DFT results

* tetragonal Cu2SiO4 in I41/amd: r²SCAN+U G-modulus 62 GPa, tensile modulus 158 GPa
* trigonal Nb2ZrC3 in P-3m1: r2SCAN G-modulus 204 GPa, tensile modulus 493 GPa
* orthorhombic GaYH in Cmcm: r2SCAN G-modulus 47 GPa, tensile modulus 118 GPa
* half-Heusler SnCoTa in F-43m: r²SCAN+rVV10 G-modulus 98 GPa, tensile modulus 249 GPa
* NaCa3Nb4N8 in R-3m: r2SCAN G-modulus 142 GPa, tensile modulus 343 GPa
* trigonal AlGaP2 in P3m1: r2SCAN G-modulus 53 GPa, tensile modulus 133 GPa
* tetragonal Pt8Y8O27 in P-4m2: r2SCAN G-modulus 87 GPa, tensile modulus 229 GPa
* tetragonal SnBaTl2Te4 in I-42d: r²SCAN+rVV10 G-modulus 11 GPa, tensile modulus 30 GPa